- adsorbate-free Ta (110) facet, Cl atom (bonded to 3 Ta of the surface; one of 3 alike) of reacted WCl5 (split into ClW (on Ta) and 4 × Cl (on Ta)), surface coverage 0.81 nm⁻²: r2SCAN+rVV10 (remark: other products may be lower) shortest adsorbate–surface Cl–Ta distance 2.52 angstrom, longest Cl–Ta(surf) bond length 2.60 angstrom, vertical offset Δz from the highest non-H atom of the pre-adsorption surface 2.0 angstrom